First-principles data

Task: estimate the LDA result for antimony replacing tin (Sb_Sn) in trigonal SnZrSSe3 [P3m1] (sublattice concentration 1/4) (remark: doubtful: it includes the strain energy of another functional's geometry).
Answer: substitution energy E_sub 0.61 eV

Task: estimate the SevenNet-0 (machine-learned potential) result for Cd substituting for Al in IrCu6Al [R-3m] (1 in 4).
Answer: substitution energy E_sub 0.85 eV